formula; symmetry; case; functional; remark; result
Sb₂S₂Te; #139; pressurized to 1.5 GPa; DFT-r2SCAN; -; volume 25.0 A^3/atom
HfSnSe₂Te₂; -; 2D form, +1% in-plane biaxial strain; DFT-PBEsol; -; "electronic DOS in a window of about ±0.2 eV centered on the Fermi energy 0.258 states/eV per atom; strain energy 1.744 meV atom⁻¹; avg. in-plane σ_2D (tension > 0) 0.658 N/m"
Ir₂PdNiSi₄; #6; -; MACE-MPA-0 (machine-learned potential); -; "G_H 75.73 GPa; VRH Young's modulus 198.3 GPa; ν_H 0.309; polycrystalline longitudinal sound velocity 5.295 km/s; polycrystalline transverse sound velocity 2.781 km/s; Debye temperature derived from elastic moduli 383.9 K"
CsPbIClBr; Pmmm; -; DFT-PBEsol; -; volume 41.7 A^3/atom
HfGeO₄; #115; pressurized to 5 GPa; DFT-PBEsol; -; "lattice constant a 3.398 Å; c 5.250 Å; mass per unit volume 8.631 g/cm^3; average nearest-neighbour interatomic distance 1.935 Å; mean Ge-site bond distance (CN = 4) 1.907 Å"
ordered Ga₀.₅Al₀.₅As; #115; -4.5% (001) biaxial strain; DFT-PBEsol; -; volume 21.7 A^3/atom
LuScTa₂O₈; #3; -; SevenNet-l3i5 (machine-learned potential); -; ΔE_f -3.24 eV/atom
InB2N3; -; sheet; DFT (LDA); -; IP 5.55 eV
Be₃MgO₄; #121; -; HSE06@PBE; -; calculated direct gap E_g,dir 7.466 eV
K₂Te₃; #62; -; DFT (LDA); -; ΔE_f -0.73 eV/atom
CrFeRh2; Pmmm; -; DFT-r2SCAN; -; "electronic DOS in a window of about ±0.4 eV centered on the Fermi energy 1.046 states/eV per atom; spin polarisation near the Fermi level 2.95 %; maximum atom-resolved spin moment 3.083 Bohr magnetons"
SnSi₂; #156; -2.4% (0001) biaxial strain; DFT-PBE; doubtful; strain energy 13.32 meV atom⁻¹
fluorite-type CoSi₂; -; (001)-plane biaxial strain: +2.4%, cell clamped out of plane; PW91; doubtful; ⟨σ_∥⟩ (tension positive) 8.064 GPa
L12 Ni₃Au; -; -; AM05; -; "elastic constant C12 180.6 GPa; elastic constant C44 121.8 GPa; maximum atom-resolved spin moment 0.506 Bohr magnetons; ν_H 0.334; polycrystalline longitudinal sound velocity 4.885 km/s; polycrystalline transverse sound velocity 2.437 km/s"
ordered KTa₀.₅Nb₀.₅O₃; #225; -2.4% (001) biaxial strain; DFT (LDA); -; calculated direct gap E_g,dir 1.754 eV
TiSi₂O₆; #5; +1.5% (001) biaxial strain; rigid-ion Morse (force field); without LO-TO splitting; ω_max(Γ) 1033 cm^-1